Simulation summary

a-SiO2 terminated by OH at an areal density of 4.1 nm⁻², band of the O-H stretch of hydrogen-bonded OH bonded to Si (the highest in wavenumber of 3 such; one mode per cell) at the reacting site after the step O-H* + SiMe3(OMe) → O-SiMe2(OMe)* + CH4, in-plane cell area of 1.5 nm² by r²SCAN+rVV10 (remark: such values missed their lab check in r2SCAN+rVV10; one small patch, and a learned potential made the glass; the product may have lower forms) => vibrational frequency in the harmonic approximation 3476 cm-1, harmonic wavenumber with deuterium substituted for hydrogen 2531 cm-1